DFT results

compound & space group & system & functional & calculated E$_{gap}$ [eV] \\
\hline
W$_4$IrPt$_3$ & Fmm2 & - & AM05 & 0.00 \\
BeAs$_2$ & C2/c & under 4 GPa & HSE06 & 1.01 \\
SnAg$_2$SbBi$_2$ & Cm & - & r2SCAN & 0.00 \\
Hf3TiCu6 & Amm2 & - & PBEsol & 0.00 \\